Calculated properties

| compound | space group | case | functional | result |
|---|---|---|---|---|
| SbO2 | I41/amd | on the lattice of BiO2 | hybrid DFT (HSE06) | density of states N(E) averaged over approximately E<sub>F</sub> ± 0.2 eV 0.132 states/eV per atom |
| tetragonal Hf<sub>4</sub>CO | I4<sub>1</sub>md | - | DFT (r2SCAN) | unit cell dimension a 7.593 angstrom; lattice parameter c 6.556 angstrom; crystallographic density D<sub>x</sub> 13.04 g/cm^3; average distance from each atom to its closest neighbor 2.235 angstrom |